Calculated properties

Q: What does DFT-PBEsol give for Ti$_6$Fe$_2$Co$_3$Ir [#107] (-3% biaxial strain in the (110) plane)?
A: The lattice strain Δd/d$_0$ of the (110) planes is 3.769 %.

Q: What does DFT-PBEsol give for manganese tetraboride [#58] (+2.25% uniaxial strain along [100])?
A: The density of states N(E) averaged over approximately E$_F$ ± 0.2 eV is 0.217 states/eV per atom, the spin polarization P close to the Fermi level is -4.88 %, the highest spin magnetic moment among all atomic sites is 0.521 Bohr magnetons, the strain energy E$_s$ is 4.969 meV/atom and the uniaxial normal stress (compression negative) is 10.65 GPa.